DFT results

We ran r2SCAN on Al10 Hf1 Ru2 in Cmcm, #63 and found that its occupation n_5d per Hf atom is 3.1, its occupied Hf 5d band center relative to the Fermi level is -2.35 eV, its occupation n_4d per Ru atom is 7.7, its occupied Ru 4d band center relative to the Fermi level is -3.03 eV, its occupation n_3p per Al atom is 2.1 and its occupied Al 3p band center relative to the Fermi level is -4.23 eV.